| Crystal | Symmetry | Case | Theory | Remark | Result | experiment |
|---|---|---|---|---|---|---|
| Ru3Ir | P63/mmc | - | DFT-r2SCAN | - | calculated density 15.04 g/cm^3; energy relative to the most stable decomposition products 50 meV/atom; crystal binding energy relative to isolated atoms 6.51 eV per atom; density of states at the Fermi level 0.81 per eV per atom | - |
| NdAlBi2 | P-1 | - | r2SCAN+rVV10 | - | calculated density 8.78 g/cm^3; energy relative to the most stable decomposition products 43 meV/atom; density of states at the Fermi level 0.33 per eV per atom | - |
| Cs8CrO5(N3)3F | P1 | (101) slab, without spin polarization | r2SCAN+rVV10 | - | specific surface energy 0.25 J/m^2 | - |
| tetragonal zirconium oxysulfide | P4/nmm | compare: structure | RPBE against the same structure relaxed again | - | RPBE energy above the lower-energy polymorph in the attempt's report 67 meV/atom | - |
| BaSe | Immm | - | r2SCAN+rVV10 | - | modulus of rigidity 17 GPa; E-modulus 45 GPa | - |
| AgNiFeSnO5 | Pca21 | - | r2SCAN+U | - | largest site-resolved magnetic moment 3.72 Bohr magnetons; net magnetization 0.00 T; energy gain of the FM state over the most stable alternative spin configuration -158 meV per magnetic atom | - |
| LaTiVO6 | P-1 | - | r2SCAN+rVV10 | - | magnetic moment 0.00 Bohr magnetons per atom | - |
| VFe2B4 | Immm | (121) slab | DFT-r2SCAN | - | specific surface energy 2.32 J/m^2 | - |
| Pb2ZrTiO6 | P4mm | - | r2SCAN+rVV10 | - | bulk modulus B0 123 GPa | PbZr0.5Ti0.5O3 (alloy): bulk modulus = 76 GPa (ceramic, sample possibly porous) |
| PbV4O9 | P4/n | - | r2SCAN+U | - | theoretical E_gap 2.23 eV | - |
| NiAs-type CrTe | P63/mmc | double counting: fixed, kelvin: 600 | r2SCAN+DMFT at 600 K with a fixed double counting | - | spectral weight on magnetic ions normalised to the total at the poorer edge of the DMFT energy gap, assigned 0 if there is no gap or a broad band sets it 0.00 % | - |
| BeCN2 | Cmc21 | - | DFT-HSE06 | - | theoretical E_gap 1.97 eV | - |
| Gd2NbO5 | P4/n | - | DFT-r2SCAN | - | theoretical E_gap 0.64 eV | - |
| MgCdSi | P4/nmm | - | DFT-r2SCAN | - | calculated density 4.25 g/cm^3; energy relative to the most stable decomposition products 100 meV/atom; crystal binding energy relative to isolated atoms 2.48 eV per atom; density of states at the Fermi level 0.07 per eV per atom | - |
| MnPo2 | P-3m1 | - | DFT-r2SCAN | - | μ0H_a (r2SCAN, self-consistent) 93.4 T; hardness parameter κ from self-consistent r2SCAN calculations 10.47; theoretical maximum BH product from self-consistent r2SCAN calculations 36 kJ/m³; magnetization μ_0M (r2SCAN) 0.43 T | - |
| Co2O(PO4) | C2/c | - | DFT-r2SCAN | - | bulk modulus B0 160 GPa | - |
| CrTc2O2F7 | C2/c | - | r2SCAN+U | - | magnetic moment 0.00 Bohr magnetons per atom | - |
| Ti2TcIr | Fm-3m | - | DFT-r2SCAN | - | theoretical E_gap 0.00 eV | - |
| AgAuRu2Se5 | P21/c | - | r2SCAN+rVV10 | - | magnetic moment 0.00 Bohr magnetons per atom | - |
| Ti4FeCoPd3Sn4 | P42mc | (001) slab | DFT-r2SCAN | - | specific surface energy 1.44 J/m^2 | - |
| Fe3GaO6 | C2/c | - | DFT-HSE06 | - | ΔEf -1.76 eV per atom | - |
| Fe3Co2Rh3 | Cmmm | - | DFT-r2SCAN | - | magnetic moment 1.97 Bohr magnetons per atom | - |
| OsAl2 | I4/mmm | (105) slab | DFT-r2SCAN | - | specific surface energy 2.31 J/m^2 | - |
| Ti2Cr2AlC3 MAX phase | - | - | DFT-r2SCAN | - | modulus of rigidity 142 GPa; E-modulus 339 GPa | - |
| SrTi2H6 | Cm | - | DFT-r2SCAN | - | average volume per atom 10.1 A^3/atom | - |
| ZrTi2Fe2Rh3Sn3 | P3m1 | - | DFT-r2SCAN | - | ΔEf -0.59 eV per atom | - |
| SrPtAs | P63/mmc | - | DFT-r2SCAN | - | average volume per atom 23.7 A^3/atom | - |
| calcium scandate | Pnma | - | r2SCAN+rVV10 | - | ΔEf -3.76 eV per atom | - |
| Be3Al2C3 | R-3m | - | DFT-r2SCAN | - | average volume per atom 8.8 A^3/atom | - |
| Y2Rh3AuHg2 | Pmmm | (211) slab | r2SCAN+rVV10 | - | specific surface energy 1.52 J/m^2 | - |
| Mn3Ni4Ge | P4/mmm | (101) slab | DFT-r2SCAN | - | E_vac − EF 4.16 eV | - |
| TiCu3Au2 | P-62m | - | DFT-r2SCAN | the magnetic order is undecided | magnetic moment 0.05 Bohr magnetons per atom | - |